{"formula": "fluorine-terminated silicon (110) with one Si-F bond per top-layer atom", "case": "etch step H(g) → H (on the site's own Si), with the surface's Si-Si parted (the first reaction of H• near the Si-Si back bond of (*Si)(*SiF)SiF2; once the site has reacted with 1 F2), supercell cross-section 1.25 nm²", "xc": "r2SCAN+rVV10", "zero-point energy correction to the reaction energy relative to the separated reactants [eV]": 0.22}
{"formula": "rutile-type GeO₂(110) bearing 5.6 terminal F/nm² and 5.6 bridging F/nm² after fluorination", "case": "etch step *GeF2 + *O + HF(g) + HF(g) → *GeF2-F + *O-H + HF(g) (HF splitting its H-F bond over GeF2 and O, with a second HF as the proton's relay), site Ge initially bonded to O at 1.84, 1.84, 1.86, 1.86 Å and F at 1.92, 1.92 Å, 1.07 nm² cell", "xc": "r2SCAN+rVV10", "remark": "other bonds change too; sensitive to the slab's thickness; the product isn't quite the equation's", "ZPE(separated products) − ZPE(separated reactants) [eV]": 0.15}
{"formula": "a-Ta₃N₅", "case": "reaction Ta-N + HBr → Ta-Br + H-N of one molecule with one Ta-N bond, one scissile bond of 1.93 Å selected for a low-lying transition state, with 6 N around the target Ta and 2 Ta around the leaving N, whose other bond is at 145° to it", "xc": "r2SCAN+rVV10", "remark": "a learned potential made the glass; other bonds change too; the molecule falls apart with no barrier; the attacked bond doesn't fully break", "ZPE-corrected minus uncorrected reaction energy (both measured from the free gas and the empty glass) [eV]": 0.17}
{"formula": "hydrogenated a-SiC containing 42 atom % H (Si₄₀C₄₄H₆₀ supercell)", "case": "reaction Si-C + HBr → Si-Br + H-C of one molecule with one Si-C bond, one site picked for a low TS, d(Si–C) = 1.9 Å, CN(attacked Si) = 4 C, CN(leaving C) = 4 Si, ∠Si–C–Si = 84°, 104°, 136° to the bond", "xc": "r2SCAN+rVV10", "remark": "the glass is a bond-switching model", "ZPE-corrected minus uncorrected reaction energy (both measured from the free gas and the empty glass) [eV]": 0.16}
{"formula": "amorphous SiOₓ with x = 1.75 (modelled as Si40O70)", "case": "reaction Si-O + HBr → Si-Br + H-O of one molecule with one Si-O bond, at one 1.63 Å bond picked as typical, with the attacked Si bonded to 3 O and 1 Si, and the leaving O to 2 Si at an angle of 147° to the bond", "xc": "r2SCAN+rVV10", "remark": "the glass is a bond-switching model; the attacked bond doesn't fully break", "ZPE-corrected minus uncorrected reaction energy (both measured from the free gas and the empty glass) [eV]": 0.14}
{"formula": "hydroxylated α-Al2O3(0001), with 15.3 bridging OH per nm²", "case": "reaction O-AlEt2* + O3 → O-AlEt(OOOEt)* (oxidant's insertion; following O-H* + AlEt3 → O-AlEt2* + C2H6; the grafted Al is bonded to one O and one OH of the surface), 1.37 nm² cell", "xc": "r2SCAN+rVV10", "ZPE correction to the reaction energy, separated reactants → product [eV]": 0.16}
{"formula": "Cl-covered Ru(101̄0) (1.1 Cl atoms per nm² on the terrace)", "case": "etch step *RuOCl2 + *Cl → RuOCl3(g) (the Ru is an adatom, and takes Cl from the terrace), 0.92 nm^2 surface supercell", "xc": "r2SCAN+rVV10", "remark": "r2SCAN+rVV10's magnetism here may be an artefact; the open-shell product is less sure", "ZPE correction to the reaction energy toward the non-interacting products [eV]": -0.03}
{"formula": "clean (001)-oriented β-Mo₂N slab", "case": "etch step CH3F(g) → CH3 (on 1 Mo) + F (on 1 Mo) (CH3F breaking its C-F bond), 1.44 nm^2 surface supercell", "xc": "r2SCAN+rVV10", "remark": "r2SCAN+rVV10's magnetism here may be an artefact; the surface is metastable, as it has a lower form", "ZPE correction to the reaction energy (separated reactants → product) [eV]": -0.05}
{"formula": "dimerized Ge(100)-(2×1) with one terminal Ge-Br bond per dimer atom", "case": "etch step (*Ge)GeBr3 + Cl2(g) → *GeCl + GeBr3Cl(g) (Cl2 breaking the last Ge-Ge back bond; once the site has reacted with 2 Br2), supercell cross-section 1.28 nm²", "xc": "r2SCAN+rVV10", "remark": "includes the strain of a crowded layer; may include the relief of strain in an etched pit", "ZPE(separated products) − ZPE(separated reactants) [eV]": 0.03}
{"formula": "bare TiN(111), ending in Ti", "case": "etch step HBr(g) → Br (on 3 Ti) + H (on 3 Ti) (HBr breaking its H-Br bond), 0.93 nm² cell", "xc": "r2SCAN+rVV10", "remark": "its electronic state is in doubt; r2SCAN+rVV10's magnetism here may be an artefact", "ZPE correction to the reaction energy (separated reactants → product) [eV]": 0.07}
{"formula": "a-La₂Hf₂O₇", "case": "reaction La-O + HF → La-F + H-O of one molecule with one La-O bond, one reaction site selected for a low transition state, bond length 2.39 Å, 8 O on the attacked La, 1 Hf and 2 La on the leaving O, angles to that bond at O of 100° and 115°", "xc": "r2SCAN+rVV10", "remark": "a learned potential made the glass; other bonds change too; the molecule falls apart with no barrier; the attacked bond doesn't fully break; the energy may include a settling of the glass", "ZPE-corrected minus uncorrected reaction energy (both measured from the free gas and the empty glass) [eV]": 0.08}
{"formula": "clean AlN(0001̄)-(2×2) with Al adatoms", "case": "reaction HCl(g) → Cl* + H* (dissociative adsorption; Cl goes to the Al adatom and H to the N rest atom) at an adatom and the nearest rest atom (bare Al and bare N), periodic surface cell, 1.00 nm²", "xc": "r2SCAN+rVV10", "ZPE correction to the reaction energy, separated reactants → product [eV]": 0.16}